Simulation summary

ScMgB (P-3m1) was studied in r²SCAN, where its ε1 at 633 nm equals -12 and its ε″(633 nm) equals 20.
Within r2SCAN+U shifted to the HSE06 gap, CoPd3O6 (Cmmm) is found to have a n (E ∥ a, λ = 589 nm) of 3.96, a refractive index for 589 nm light polarised parallel to the b-axis of 4.13 and a n (E ∥ c, λ = 589 nm) of 3.96.
Within r²SCAN, YRhH3 (Cmcm) is found to have a ρλ along the worst axis of 952 ×10⁻¹⁶ Ω m².
SrCu2Al2 (I4/mmm) was studied in r²SCAN, where its bandwidth of hyperbolic dispersion equals 0.00 eV and its average interband ε₂ between 800 and 2500 nm equals 25.
Within r²SCAN, Ti5NbPt2 (P-4m2) is found to have an Im ε_inter at ħω = 0.5 eV of 60, an Im ε_inter at ħω = 0.75 eV of 58, an Im ε_inter at ħω = 1 eV of 51, an Im ε_inter at ħω = 1.25 eV of 54, an Im ε_inter at ħω = 1.5 eV of 48 and an Im ε_inter at ħω = 2 eV of 28.
Within r²SCAN, Ba3SrPd (Pm-3m) is found to have a V/N of 52.5 Å^3/atom.
Within r2SCAN+rVV10, BiMnSe2Cl (C2/m) is found to have an average Bader volume per Bi atom of 24.6 Å3, an average Bader volume per Mn atom of 12.2 Å3, an average Bader volume per Se atom of 28.6 Å3 and an average Bader volume per Cl atom of 29.7 Å3.
Within r²SCAN, Sr3Mg11 (Immm) is found to have an ε1 at 633 nm of -15 and an ε″(633 nm) of 12.
Y3ScIr4 (P4/mmm) was studied in r²SCAN, where its reflection dip wavelength λ_dip equals 410 nm and its reflectance at the dip equals 31 %.
Rb2AuGaCl6 (P1) was studied in r2SCAN+rVV10, where its closest Ga–Cl contact distance equals 2.17 Å, its closest Au–Cl contact distance equals 2.27 Å and its closest Rb–Cl contact distance equals 3.16 Å.
Within r²SCAN, Y2CSe (P63/mmc) is found to have a B0 of 104 GPa.
NiIr2 (I4/mmm) was studied in r²SCAN, where its V/N equals 13.1 Å^3/atom.
Within r²SCAN, Ti2FeNi9 (P4/mmm) is found to have a B0 of 213 GPa.
Within r²SCAN, CaYCuS3 (Cmcm) is found to have an electron density-of-states effective mass of 0.91 mₑ, a NC (300 K) of 2.2e+19 per cm³, a splitting between the lowest and second-lowest conduction bands of 0.37 eV, a hole mass of 1.3 mₑ, a m*_DOS,h of 1.7 mₑ and a valence-band effective DOS at room temperature of 5.6e+19 per cm³.
Within r2SCAN+rVV10 shifted to the HSE06 gap, Cs3Cu2Cl5 (Pnma) is found to have a refractive index in the long-wavelength limit of 1.70, an electronic dielectric constant of 2.90, an index of refraction at 589 nm of 1.73, a Δn (long-wavelength limit) of 0.025, a birefringence at 589 nm of 0.027 and an Abbe value of 40.
Within r²SCAN, Mg2Zn3Al2 (C2/m) is found to have an Im ε_inter at ħω = 0.5 eV of 146, an Im ε_inter at ħω = 0.75 eV of 94, an Im ε_inter at ħω = 1 eV of 58, an Im ε_inter at ħω = 1.25 eV of 37, an Im ε_inter at ħω = 1.5 eV of 27 and an Im ε_inter at ħω = 2 eV of 32.